Computed values

freestanding (110)-oriented ZrO$_{2}$ thin film 8 cation layers thick, cut from the ferroelectric orthorhombic Pca2_1 phase, c is the polar axis, 3 O exchanged for 2 N, 1× per 37 Å² on each surface
functional: r²SCAN+rVV10
remark: not checked against measurements
effective coordination number in cation layer 1 (counted from the surface, mean of both faces): 4.85
effective coordination number in cation layer 2 (counted from the surface, mean of both faces): 6.1
effective coordination number in cation layer 3 (counted from the surface, mean of both faces): 6.8
effective coordination number in cation layer 4 (counted from the surface, mean of both faces): 6.5

freestanding (110)-oriented HfO$_{2}$ thin film 8 cation layers thick, cut from the ferroelectric orthorhombic Pca2_1 phase, polar axis ∥ c, double-sided H$_{2}$O adsorption at 4 per 36 Å² per face
functional: r²SCAN+rVV10
remark: not checked against measurements
effective coordination number in cation layer 1 (counted from the surface, mean of both faces): 6.8
effective coordination number in cation layer 2 (counted from the surface, mean of both faces): 6.6
effective coordination number in cation layer 3 (counted from the surface, mean of both faces): 6.8
effective coordination number in cation layer 4 (counted from the surface, mean of both faces): 6.8

isolated slab with 3 metal-atom layers built from bulk P42/nmc Hf$_{0.5}$Zr$_{0.5}$O$_{2}$ in the (101) orientation, indexing cell: 3.6 × 3.6 × 5.2 Å, cation order: alternating Hf/Zr planes, adsorbates: none
functional: r²SCAN+rVV10
remark: not checked against measurements; it may have no barrier to the lower form; only metastable
effective coordination number in cation layer 1 (counted from the face with the higher vacuum level): 6.2
effective coordination number in cation layer 2 (counted from the face with the higher vacuum level): 7.2
effective coordination number in cation layer 3 (counted from the face with the higher vacuum level): 6.2